First-principles data

compound & space group & theory & shear modulus [GPa] & tensile modulus [GPa] \\
\hline
ScGeTe & P4/nmm & r²SCAN & 42 & 103 \\